Simulation summary

| Compound | System | Functional | Remark | Result |
|---|---|---|---|---|
| reaction Ni(iPr-amd)2* + H* → Ni(iPr-amd)* + HiPr-amd* on Al-terminated Ni2Al3(10-11) | HiPr-amd: N,N'-diisopropylacetamidine, iPr-amd: N,N'-diisopropylacetamidinate | optB88-vdW//rev-vdW-DF2 | this method puts whole depositions too far uphill | ΔEr (each adsorbed species calculated separately) -0.56 eV |
| Ru(0001) with 4.0 I per nm² on its terrace | etch step *RuI + *I → RuI2(g) (the Ru is an adatom, and takes I from the terrace), 1.01 nm² cell | RPBE//r²SCAN+rVV10 | not checked against measurements; its electronic state is in doubt; the open-shell product is less sure | ΔE to the separated products 3.75 eV; ΔE_des of the gaseous product 3.58 eV |
| cyclo[CH(O)CH2CH2CHCHCH2CH2CH]* + O* → cyclo[CCH(O)CH2CH2CHCHCH2CH2]* + OH* on Ir(100) | - | rev-vdW-DF2 | not checked against measurements | ΔEr (each adsorbed species calculated separately) -1.01 eV |
| surface reaction HCOOH_ads → HCOO_ads + H_ads on Mo(321) with 1.2 × 10¹⁴ cm⁻² of preadsorbed C6H6 | 1.67 nm² cell | rev-vdW-DF2 | not checked against measurements | ΔEr (each adsorbed species calculated separately) -1.43 eV |
| CH2N(ads) → HCN(ads) + H(ads) on RuAl(110) with mixed Al/Ru termination | - | r²SCAN+rVV10//rev-vdW-DF2 | not checked against measurements; the slab's lower magnetic state isn't used | ΔEr (each adsorbed species calculated separately) -0.47 eV |
| (2×1)-reconstructed Ge(100) surface with each dimer atom capped by a single H | etch step (*Ge)2(*GeH)GeH + F2(g) → (*Ge)2(*GeH)GeF + HF(g) (F2 replacing H), 1.28 nm² cell | rev-vdW-DF2//r²SCAN+rVV10 | not checked against measurements; the molecule's second half may instead land elsewhere or escape | relative energy of the adsorbed product state (separated reactants = 0) -5.99 eV; desorption energy E_des of the volatile product 0.17 eV |
| the reaction Ni(CH3CH(CH2)NCHCHNCH(CH3)CH3)* → Ni* + CH3CH(CH2)NCHCHNCH(CH3)CH3* on Al-terminated NiAl(100) | - | RPBE//rev-vdW-DF2 | this method puts whole depositions too far uphill | ΔEr (each adsorbed species calculated separately) -0.42 eV |
| fluorinated bixbyite In2O3(111), with 3.4 F per nm² | ligand transfer F* + SiBr4 → Br* + SiFBr3, which hands Br to a top In atom (originally bonded to 3 O and 3 F), 1.78 nm² cell | HSE06-D3(BJ)//r²SCAN+rVV10 | not checked against measurements | reaction energy at infinite separation of both reactants and products -1.22 eV; reaction energy with products still adsorbed, relative to the separated reactants -1.92 eV; ΔE_des of the gaseous product 0.70 eV |
| SiC(CH3)(NCH3)2* → Me-amd* + Si* on the Co(0001) surface | Me-amd: N,N'-dimethylacetamidinate | rev-vdW-DF2 | not checked against measurements | ΔEr (each adsorbed species calculated separately) -0.90 eV |
| (111) crystal plane of beta-phase PbF2, as a surface | ligand transfer F* + SiHCl(CH3)2 → Cl* + SiHF(CH3)2, which hands Cl to a top Pb atom (originally bonded to 7 F), 1.35 nm² cell | RPBE//r²SCAN+rVV10 | not checked against measurements; may include a rearrangement of the surface | reaction energy with products still adsorbed, relative to the separated reactants 0.08 eV |
| MoI* + * → Mo* + I* on Si-terminated Mo5Si3(110), with * a surface site | - | RPBE//rev-vdW-DF2 | this method puts whole depositions too far uphill | ΔEr (each adsorbed species calculated separately) 0.54 eV |
| surface reaction Si3H8* → SiH3SiHSiH3* + H* on silicon-terminated TaSi2(10-12) precovered with 3.9 N(CH3)2/nm² | 1.53 nm² cell | rev-vdW-DF2 | not checked against measurements; an adsorbed state may be short-lived; it may split as it lands; the surface itself rearranges; the layer rearranges into a higher form than its reference, and a lower one may exist | ΔEr (each adsorbed species calculated separately) -0.63 eV |
| amorphous Si3N4 with 4.3 F and 4.3 NH per nm² | etch step (*N)2SiF2 + F2(g) → (*N)SiF3 + *NF (F2 breaking the Si-N back bond; once the site has reacted with 1 HF), at the Si that starts bonded to F at 1.58, F at 1.58, N at 1.72 and N at 1.74 Å, whose 1.74 Å bond breaks, 1.16 nm² cell | r²SCAN+rVV10 | not checked against measurements; its edge-sharing tetrahedra may be unusually reactive; one patch of a glass that a learned potential made; one site of one small amorphous model; the surface is metastable, as it has a lower form | energy of reaction (infinitely separated reactants to product) -3.75 eV |
| the reaction HfBr4* + H* → HfBr3* + HBr* on Si-terminated HfSi(210) (axes b < c < a) | - | RPBE//rev-vdW-DF2 | this method puts whole depositions too far uphill | ΔEr (each adsorbed species calculated separately) 1.24 eV |
| clean α-Al2O3(1-102) surface | etch step *OH + *OH → *O + H2O(g) (H2O forming from OH and a neighbouring OH; once the site has reacted with 2 HF), 1.22 nm² cell | HSE06-D3(BJ)//r²SCAN+rVV10 | not checked against measurements; the initial surface may have a lower form | energy change on reaction to the separated products 3.92 eV |
| amorphous Ta2O5 surface with an OH density of 4.7 nm⁻² | reaction O-H* + O-HfCl3* → (O)2HfCl2* + HCl (later ligand exchange; following O-H* + HfCl4 → O-HfCl3* + HCl; the grafted Hf is bonded to two O and one OH of the surface), 1.27 nm² cell | HSE06-D3(BJ)//r²SCAN+rVV10 | not checked against measurements; may be largely strain; one patch of a glass that a learned potential made | reaction energy including product desorption 1.13 eV; reaction energy with products still adsorbed 0.84 eV; energy of desorption of the gaseous product 0.28 eV |
| reaction Rh(cyclo[CCH2CH2CHCHCH2CH2CH])(Cp)* → Rh(Cp)* + cyclo[CCH2CH2CHCHCH2CH2CH]* on Rh(100) | - | RPBE//rev-vdW-DF2 | this method puts whole depositions too far uphill; an adsorbate's ring lies on the surface, and has nearly left its metal | ΔEr (each adsorbed species calculated separately) -0.45 eV |
| anatase TiO2(001) ALD starting surface with 4.7 terminal hydroxyls (OH) per nm² | reaction O-H* + SiH(NMe2)3 → O-SiH(NMe2)2* + HNMe2 (first ligand exchange), 1.28 nm² cell | rev-vdW-DF2//r²SCAN+rVV10 | not checked against measurements | E_rxn (separated products vs. separated reactants) -0.96 eV; ΔE_rxn from the separated reactants to the separated products, at the most favourable site found -1.06 eV; energy change from separated reactants to products still adsorbed on the surface -1.03 eV; energy of desorption of the gaseous product 0.06 eV |
| cyclo[C(O)CCH2CH2CHCCH2CH2]* + O* → cyclo[C(O)CCHCH2CHCCH2CH2]* + OH* on Pt(111) | - | RPBE//rev-vdW-DF2 | not checked against measurements | ΔEr (each adsorbed species calculated separately) -0.46 eV |
| reaction Hf(NH3)Cp2* → Hf(NH2)Cp2* + H* on Hf/N-terminated HfN(100) | - | rev-vdW-DF2 | this method puts whole depositions too far uphill | ΔEr (each adsorbed species calculated separately) -1.27 eV |
| surface reaction AlHI* → AlH* + I* over θ-CuAl2(101) (Al/Cu termination) | - | rev-vdW-DF2 | this method puts whole depositions too far uphill | ΔEr (each adsorbed species calculated separately) -0.10 eV |
| mono-F-terminated Si(100)-(2×1) (one F bonded to each dimer atom) | etch step (*Ge)(*Si)SiF2 + F(g) → (*Ge)SiF3 + *Si• (F• breaking the Si-Si back bond; once the site has reacted with 1 F2; Ge in place of one of the site's Si neighbours), 1.18 nm² cell | rev-vdW-DF2//r²SCAN+rVV10 | not checked against measurements; the path was followed in a higher electronic state | product energy with respect to the separated reactants -4.17 eV |
| elementary step WO2F2* → WO2F* + F* on the Si termination of tetragonal WSi2(112) at 4.8 nm⁻² O precoverage | 1.24 nm² cell | r²SCAN+rVV10//rev-vdW-DF2 | this method puts whole depositions too far uphill; the surface itself rearranges | ΔEr (each adsorbed species calculated separately) -0.53 eV |
| amorphous phase of HfAl2O5 | reaction Hf-O + NH3 → Hf-NH2 + H-O of one molecule with one Hf-O bond, lowest found in a search over such bonds | r²SCAN+rVV10 | this method missed its lab check on reaction energies; a learned potential made the glass; the search is unsure in glasses with a metal | energy of the product minus that of the free molecule plus the empty glass -0.54 eV |